At the DFT (r2SCAN) level, vacancy-mediated iron diffusion in N1 Ta1 [P-6m2] (N-site substitutional–vacancy pair, vacancy also on the N site) shows a QB(Fe, TS) from Bader charge analysis of -1.15 e, a Fe magnetic moment at the saddle point of 0.42 μ_B, a relaxation volume ΔV_rel at the transition state of 12.1 Å³, a d_min(Fe-N) at the TS of 2.14 Å and a d_min(Fe-Ta) at the TS of 2.21 Å. At the DFT (r2SCAN) level, Fe on Mo's site in Mo3Si [Pm-3n] shows a Bader charge on Fe of 0.21 e, a μ(Fe) of 2.53 μ_B, a V_rel of -2.7 Å³, a shortest Fe-Mo interatomic distance of 2.43 Å and a shortest Fe-Si interatomic distance of 2.68 Å. According to DFT (r2SCAN), vacancy-mediated iron diffusion in N1 Zr1 [Fm-3m] (N-site substitutional–vacancy pair, vacancy also on the N site) has an iron Bader net charge in the minimum-energy state of -1.84 e, a μ(Fe) in the lowest-energy state of 0 μ_B, a relaxation volume in the lowest-energy state of 10.5 Å³ and a minimum Fe-Zr distance in the ground state of 2.33 Å.